Computed values

Crystal & Symmetry & Case & Functional & CBM depth below vacuum [eV] \\
\hline
KGeO$_{6}$I & #149 & (11$\bar{2}$0) surface, t$_{film}$ = 7.6 Å & r2SCAN+rVV10 & 5.61 \\
Pb$_{6}$Se$_{5}$Te & #12 & (0 1 0) surface, t$_{film}$ = 13.1 Å & LDA & 3.89 \\
ordered PbS$_{0.2}$Te$_{0.8}$ & #12 & (1 1 0) surface, t$_{film}$ = 8.5 Å & LDA & 3.98 \\
tetragonal double perovskite Sr$_{2}$ZnWO$_{6}$ & - & (1 0 0) surface, t$_{film}$ = 8.3 Å & HSE12s & 2.66 \\